| formula | case | method | remark | result |
|---|---|---|---|---|
| bare (110)-oriented molybdenum surface | Cl atom (in Cl3MoO; bonded to Mo, and to 3 Mo of the surface) of the adsorbed product of the step MoOCl4 → MoOCl3* + Cl*, θ = 0.89 nm⁻² | r2SCAN+rVV10 | the product may have lower forms | bond length Cl-Mo 2.54 Å; shortest bond length Cl-Mo (to the surface) 2.56 Å; longest bond length Cl-Mo (to the surface) 2.94 Å; height above the adsorbate-free surface's top heavy atom 2.2 Å |
| clean GaN(10-10) slab | Cl atom (in ClMoO2; bonded to Mo, and to Ga of the surface) of the adsorbed product of the step MoO2Cl2 → MoO2Cl* + Cl*, θ = 1.01 nm⁻² | r2SCAN+rVV10 | the product may have lower forms | bond length Cl-Mo 2.53 Å; bond length Cl-Ga (to the surface) 2.35 Å; height above the adsorbate-free surface's top heavy atom 2.1 Å |
| clean AlN(10-10) slab | Cl atom (bonded to Mo, and to Al of the surface) of intact adsorbed MoO2Cl2, θ = 1.08 nm⁻² | r2SCAN+rVV10 | partly dissociated, with a bond stretched by over 18%; at best metastable, as a reacted form is lower | bond length Cl-Mo 2.80 Å; bond length Cl-Al (to the surface) 2.18 Å; height above the adsorbate-free surface's top heavy atom 2.2 Å |
| bare (111)-oriented copper surface | Cl atom (bonded to Mo) of intact adsorbed MoCl5, θ = 1.14 nm⁻² | r2SCAN+rVV10 | - | bond length Cl-Mo 2.30 Å; height above the adsorbate-free surface's top heavy atom 4.6 Å |
| amorphous HfO2 with a surface OH density of 6.7 nm⁻² | Cl atom (bonded to Mo) of intact adsorbed MoO2Cl2, θ = 0.84 nm⁻² | r2SCAN+rVV10 | one small patch, and a learned potential made the glass | bond length Cl-Mo 2.30 Å; height above the adsorbate-free surface's top heavy atom 2.2 Å |
| clean GaAs(110) slab | Cl atom (in ClMoO2; bonded to Mo) of the adsorbed product of the step MoO2Cl2 → MoO2Cl* + Cl*, θ = 0.74 nm⁻² | r2SCAN+rVV10 | the product may have lower forms | bond length Cl-Mo 2.23 Å; height above the adsorbate-free surface's top heavy atom 3.3 Å |
| bare monoclinic ZrO2(-111) | Cl atom (bonded to Mo, and to Zr of the surface; one of 2 alike) of intact adsorbed MoO2Cl2, coverage 0.75 per nm² | r2SCAN+rVV10 | at best metastable, as a reacted form is lower | bond length Cl-Mo 2.54 Å; bond length Cl-Zr (to the surface) 2.60 Å; height above the adsorbate-free surface's top heavy atom 1.6 Å |
| clean RuAl(110) slab | Cl atom (in Cl3MoO; bonded to Mo, and to Al and Ru of the surface) of reacted MoOCl4 (split into Cl3MoO (on Al and Ru) and Cl (on Al and Ru)), θ = 1.00 nm⁻² | r2SCAN+rVV10 | other products may be lower | bond length Cl-Mo 2.79 Å; bond length Cl-Al (to the surface) 2.38 Å; bond length Cl-Ru (to the surface) 2.57 Å; height above the adsorbate-free surface's top heavy atom 2.1 Å |
| bare (110)-oriented tungsten surface | Cl atom (in ClMoO2; bonded to Mo, and to W of the surface) of reacted MoO2Cl2 (split into ClMoO2 (on W) and Cl (on W)), θ = 0.88 nm⁻² | r2SCAN+rVV10 | other products may be lower | bond length Cl-Mo 2.42 Å; bond length Cl-W (to the surface) 2.57 Å; height above the adsorbate-free surface's top heavy atom 2.7 Å |
| hydroxylated anatase TiO2(001) at a terminal OH coverage of 4.7 nm⁻² | Cl atom (in ClMoO2; bonded to Mo) of the adsorbed product of the step O-H* + MoO2Cl2 → O-MoO2Cl* + HCl, θ = 0.78 nm⁻² | r2SCAN+rVV10 | the real surface's full reconstruction is left out; the product may have lower forms | bond length Cl-Mo 2.25 Å; height above the adsorbate-free surface's top heavy atom 2.8 Å |
| bare (0001)-oriented cobalt surface | Cl atom (bonded to Mo) of intact adsorbed MoO2Cl2, θ = 1.19 nm⁻² | r2SCAN+rVV10 | partly dissociated, with a bond stretched by over 18%; at best metastable, as a reacted form is lower | bond length Cl-Mo 2.30 Å; height above the adsorbate-free surface's top heavy atom 3.7 Å |
| α-cristobalite SiO2(101) with 4.9 single silanols per nm² | Cl atom (in ClMoO2; bonded to Mo) of the adsorbed product of the step O-SiMe3* + MoO2Cl2 → O-MoO2Cl* + SiMe3Cl (earlier: SiMe3(NMe2) binds at O-H and loses NMe2 as HNMe2), coverage 0.61 per nm² | r2SCAN+rVV10 | the product may have lower forms | bond length Cl-Mo 2.28 Å; height above the adsorbate-free surface's top heavy atom 2.5 Å |
| bare C54-TiSi2(001) | Cl atom (in ClMoO2; bonded to Mo, and to Ti of the surface) of reacted MoO2Cl2 (split into ClMoO2 (on Si and Ti) and Cl (on Ti)), coverage 0.64 per nm² | r2SCAN+rVV10 | the thin slab distorts; the surface is metastable, as it has a lower form; other products may be lower | bond length Cl-Mo 2.42 Å; bond length Cl-Ti (to the surface) 2.48 Å; height above the adsorbate-free surface's top heavy atom 2.5 Å |
| bare NiSi(010), in the setting Pnma, whose b is the shortest axis | Cl atom (in Cl4Mo; bonded to Mo, and to 2 Ni of the surface) of reacted MoCl5 (split into Cl4Mo (on Ni and Si) and Cl (on Si)), coverage 0.89 per nm² | r2SCAN+rVV10 | the thin slab distorts; the surface is metastable, as it has a lower form; other products may be lower | bond length Cl-Mo 2.44 Å; shortest bond length Cl-Ni (to the surface) 2.53 Å; longest bond length Cl-Ni (to the surface) 2.60 Å; height above the adsorbate-free surface's top heavy atom 2.2 Å |